ScCuSe2 [Pnma]
functional: r2SCAN
orientationally averaged effective hole mass (harmonic average): 0.368 m_e

BeMg2CdTe4 [Cm]
functional: PBEsol
orientationally averaged effective hole mass (harmonic average): 0.324 m_e
Voigt–Reuss–Hill shear modulus: 15.66 GPa
isotropic Young's modulus in the Voigt–Reuss–Hill (VRH) scheme: 41.74 GPa
maximum phonon frequency at Γ (simulation cell): 435.5 cm-1
BeCd3Te4–BeMg3Te4 mixing energy (Cm endmembers as reference): 1.450 meV atom⁻¹
Voigt-Reuss-Hill Poisson ratio ν_VRH: 0.332